DFT results

We ran PBEsol+DMFT on Al4 Ni1 in R-3m and found that its largest paramagnetic-state d-shell local moment at long times is 0.043 μ_B, its largest instantaneous d-electron local moment is 0.941 μ_B and its quasi-particle mass in units of the bare band mass is 1.080.